Computed values

At the r²SCAN level, Al₄Nb₂Y (space group #139) shows a volume per atom of 18.5 A^3/atom. At the HISS level, AlZnAsSe (space group #160) shows a calculated band gap Eg of 2.85 eV.